First-principles data

InAl3Se4 (space group P1) was studied in r2SCAN+D3(BJ) (remark: doubtful: the cell and its end members may not have kept one structure), where its InSe–AlSe mixing energy (C2/m endmembers as reference) equals -1.153 meV/atom.
InAlSe2 (space group P1) was studied in GGA-PBEsol (remark: doubtful: it includes the strain energy of another functional's geometry), where its InSe–AlSe mixing energy (C2/m endmembers as reference) equals -8.340 meV/atom.